{"compound": "(101) surface of α-cristobalite SiO2 with 4.9 Q³ silanols/nm²", "system": "band of the O-H stretch of OH bonded to Hf and In (mixed with the O-H stretch of OH bonded to Hf; one mode per cell) at the reacting site after the step Hf-O-H* + InMe3 → Hf-O-InMe2* + CH4 (earlier: HfCl4 binds at O-H and loses Cl as HCl, then H2O replaces the grafted group's Cl with OH, releasing HCl (three times)), supercell cross-section 1.6 nm²", "method": "DFT (PBEsol)", "remark": "not checked against measurements; noisy force constants; the product may have lower forms", "IR band intensity per simulation cell (electric field along the surface normal) [km/mol]": 44}